We ran r2SCAN on a (102)-oriented ZnBa2S3 surface in Pnma, #62 and found that its surface formation energy is 0.6 J/m2.

When a (31-1)-oriented AlSc2N surface in C2/c, #15 is calculated with r2SCAN, the surface formation energy is 1.3 J/m2.

When a (10-10)-oriented AlAu6Mg8 surface in R-3, #148 is calculated with r2SCAN, the vacuum work function is 4.0 eV.

When chalcopyrite CdSiAs2 in I-42d is calculated with DD-RSH-CAM with spin-orbit coupling, the calculated band-gap energy is 1.5 eV. In the lab, it shows a band gap of 1.6 eV (chalcopyrite, 298 K).